First-principles data

compound, space group, method, result
Zr6CrSn2, P-62m, r2SCAN meta-GGA, plasma frequency 1.95 eV; rms Fermi velocity 2.16 ×10⁵ m/s; resistivity times mean free path 29.4 ×10⁻¹⁶ Ω m²; lowest plasma frequency 1.41 eV; highest plasma frequency 2.73 eV; resistivity times mean free path along best axis 15.7 ×10⁻¹⁶ Ω m²
Y2CBi, R-3m, r2SCAN meta-GGA, colour CIELAB (L*) 77; colour CIELAB (a*) -2; colour CIELAB (b*) 2; colour CIELAB (C*) 3